Simulation summary

BiCdIO$_2$ [P4mm, #99] by G₀W₀@r2SCAN (with r2SCAN's spin-orbit coupling added) => calculated minimum direct band gap (G0W0+SOC) 3.05 eV, calculated G0W0+SOC direct–fundamental gap difference 0.21 eV